{"formula": "CsCuKP", "sg": "Ama2", "xc": "r²SCAN", "average volume per atom [A^3/atom]": 30.1}
{"formula": "AuInS2", "sg": "I-42d", "xc": "HSE", "calculated E_g^dir [eV]": 0.31}
{"formula": "Co₁₀Ge₅Mn₄Ta", "sg": "R3̄m", "xc": "r²SCAN", "average volume per atom [A^3/atom]": 11.8}
{"formula": "AuInO2", "sg": "P63/mmc", "xc": "r²SCAN", "average volume per atom [A^3/atom]": 14.8}
{"formula": "CoMg₆Ni₂", "sg": "C222", "xc": "GGA-PBE", "density [g/cm³]": 3.46, "energy relative to competing phases [meV per atom]": 16, "cohesive energy [eV per atom]": 2.72, "total density of states (TDOS) at E_F [per eV per atom]": 0.51}
{"formula": "CuCo2S4", "sg": "Fd-3m", "experiment": "density = 4.83 g/cm³ (carrollite, calculated from X-ray cell)", "xc": "r²SCAN+rVV10", "density [g/cm³]": 4.96, "energy relative to competing phases [meV per atom]": -43, "cohesive energy [eV per atom]": 4.31, "total density of states (TDOS) at E_F [per eV per atom]": 0.57}
{"formula": "BaO₅Zr₂", "sg": "Cmmm", "xc": "HSE", "magnetic moment [Bohr magnetons per atom]": 0.00}
{"formula": "LuRhZnZr", "sg": "P4/nmm", "xc": "r²SCAN", "magnetic moment [Bohr magnetons per atom]": 0.00}
{"formula": "As₂LaZn", "sg": "P4/nmm", "xc": "r²SCAN", "average volume per atom [A^3/atom]": 22.3}
{"formula": "B₂C₇Cr₃V₆", "sg": "Amm2", "xc": "GGA-PBE", "shear modulus G [GPa]": 204, "elastic modulus [GPa]": 497}
{"formula": "BeCCa", "sg": "P6₃/mmc", "xc": "r²SCAN", "shear modulus G [GPa]": 83.9, "elastic modulus [GPa]": 200}
{"formula": "AcBiNi₂O₆", "sg": "R3", "xc": "r²SCAN+U", "average volume per atom [A^3/atom]": 12.6}
{"formula": "C₄CuMgRb", "sg": "I4̄m2", "xc": "DD-r²SCANH with spin-orbit coupling", "calculated band gap E_g [eV]": 4.94}
{"formula": "F₆Rb₂TlY", "sg": "Fm3̄m", "xc": "r²SCAN0", "calculated E_g^dir [eV]": 6.80, "density [g/cm³]": 4.42, "energy relative to competing phases [meV per atom]": 96}
{"formula": "LuHfS2", "sg": "P63/mmc", "xc": "GGA-PBE", "enthalpy of formation [eV per atom]": -1.60}
{"formula": "Zr6MnBi2", "sg": "P-62m", "xc": "r²SCAN", "magnetic moment [Bohr magnetons per atom]": 0.00}
{"formula": "NaLa2PS2", "sg": "P-3m1", "case": "compare: mixture", "xc": "GGA-PBEsol", "PBEsol equilibrium volume [A^3/atom]": 25.49, "formation energy calculated with the PBEsol functional [eV per atom]": -1.755}
{"formula": "K₂Mo₃Te₆W₃", "sg": "P2₁/m", "xc": "r²SCAN+rVV10", "enthalpy of formation [eV per atom]": -0.48}
{"formula": "Eu3AsI3", "sg": "I4132", "xc": "r²SCAN+rVV10", "calculated band gap E_g [eV]": 0.00}
{"formula": "Ra₃SrTe₄", "sg": "Pm3̄m", "xc": "r²SCAN+rVV10", "enthalpy of formation [eV per atom]": -1.97}
{"formula": "Ge₄O₉Pb", "sg": "C2", "xc": "HSE", "calculated band gap E_g [eV]": 5.30}
{"formula": "AuPd₃S₄", "sg": "P4₂/m", "xc": "r²SCAN", "average volume per atom [A^3/atom]": 18.0}
{"formula": "AgAuF₄", "sg": "P4/mbm", "xc": "r²SCAN", "enthalpy of formation [eV per atom]": -1.28}
{"formula": "O₆SrTh₂", "sg": "P6₃/mmc", "xc": "r²SCAN", "electronic part of the relative permittivity (ε_el)": 4.04, "minimum optical phonon frequency at q = 0 [cm^-1]": 38, "highest zone-centre vibrational frequency including the LO shift [cm^-1]": 877}